Calculated properties

With DFT (PBEsol), we obtain for Nb substituting for Rh at the Σ5 (310)[001] symmetric tilt grain boundary in CsCl-type RhAl (one solute atom per 0.84 nm²) (remark: not checked against measurements) a segregation energy from a substitutional site in bulk RhAl (negative if bound) (most stable site) of -1.73 eV.